First-principles data

With PBEsol on HSE06 geometries, we obtain for the germanium-magnesium pair (GeGa–MgGa) in beta-Ga2O3 (charge +1, spin 1/2, on the Ga site with 4 O at a mean 1.84 Å and the Ga site with 6 O at a mean 2.00 Å, about C1 symmetry, nucleus: O with 3 Ga at 1.91 to 2.04 Å, 2.34 Å from the atom with the most spin) a ¹⁷O A_iso of -41.3 MHz, a ¹⁷O anisotropic HFCC A_aniso (A∥ = A_iso + 2A_aniso) of -52.7 MHz, a ¹⁷O nuclear quadrupole coupling e²Qq/h of -0.93 MHz and a spin-up minus spin-down electron count in the atom's Voronoi cell of 0.336 electrons.
With HSE06, we obtain for the zirconium-nitrogen pair (Zr(Hf)–N(i)) in monoclinic HfO2 (charge +2, spin 1/2, about C1 symmetry, nucleus: O with 1 N at 1.36 Å and 3 Hf at 2.24 to 2.43 Å, 1.36 Å from the atom with the most spin) a ¹⁷O A_iso of -14.4 MHz, a ¹⁷O anisotropic HFCC A_aniso (A∥ = A_iso + 2A_aniso) of -22.0 MHz, a ¹⁷O nuclear quadrupole coupling e²Qq/h of -11.9 MHz, an EFG asymmetry parameter η of 0.39, a spin-up minus spin-down electron count in the atom's Voronoi cell of 0.113 electrons and a N_s↑ − N_s↓ in the atom's PAW sphere of 0.002 electrons.
Calculations on the nitrogen-zinc pair (NO–ZnIn) in bixbyite In2O3 (charge +1, spin 1/2, on the In site with 6 O at a mean 2.19 Å, about C1 symmetry, nucleus: O with 1 Zn at 2.02 Å and 3 In at 2.13 to 2.24 Å, 3.16 Å from the atom with the most spin) with HSE06 yield a ¹⁷O A_iso of -9.56 MHz, a ¹⁷O anisotropic HFCC A_aniso (A∥ = A_iso + 2A_aniso) of -3.63 MHz, a ¹⁷O nuclear quadrupole coupling e²Qq/h of -2.12 MHz, an EFG asymmetry parameter η of 0.53, a spin-up minus spin-down electron count in the atom's Voronoi cell of 0.020 electrons and a N_s↑ − N_s↓ in the atom's PAW sphere of 0.001 electrons.
Calculations on W on Hf's site next to interstitial H in HfZrO4 [Pc] (polar orthorhombic phase, Hf and Zr in alternate (001) planes, charge -1, spin 1, about C1 symmetry, nucleus: O with 2 Zr at 2.01 to 2.14 Å, 1 W at 2.05 Å and 1 H at 2.30 Å, 2.05 Å from the atom with the most spin) with HSE06 yield a ¹⁷O A_iso of -5.17 MHz, a ¹⁷O anisotropic HFCC A_aniso (A∥ = A_iso + 2A_aniso) of 3.48 MHz, a spin-up minus spin-down electron count in the atom's Voronoi cell of 0.098 electrons, a N_s↑ − N_s↓ in the atom's PAW sphere of 0.001 electrons and a p-projected spin magnetization within the atom's PAW sphere of 0.036 electrons.